Computed values

AuCoO2 in R-3m, (11-20) surface, 7.2 Å film by HISS => ionization potential 5.0 eV
Sr2CoCuP2 in P-6m2, (11-20) surface, 3.9 Å film by HSE12s => ionization potential 3.8 eV
BaSrSi in F-43m, (110) surface, 10.9 Å film by r²SCAN => ionization potential 2.6 eV
InCl<sub>3</sub>, Y atom occupying an In lattice site in a sheet, 1 in 8 by PBEsol => ionization potential 8.2 eV
(1 1 0) tetragonal Sn<sub>2</sub>Pb<sub>2</sub>S<sub>3</sub>Se surface in P4mm, 5.9 Å film by r²SCAN => ionization potential 4.6 eV
AlRhCl<sub>6</sub>, Pt atom occupying a Rh lattice site in a sheet, 1 in 4 by HSEsol => ionization potential 7.0 eV
(0 1 0) orthorhombic GaMnMg<sub>2</sub>N<sub>4</sub> surface in Pmn2<sub>1</sub>, 11.4 Å film by HISS => ionization potential 5.0 eV
(1 1 0) monoclinic K<sub>4</sub>RbF<sub>5</sub> surface in C2/m, 10.8 Å film by PBEsol => ionization potential 5.4 eV